Simulation summary

epsilon-Cu3Sn (space group Pmmn), +0.8% biaxial strain in the (001) plane; r²SCAN; lowest zone-centre optic mode frequency (negative when imaginary) 95.23 cm-1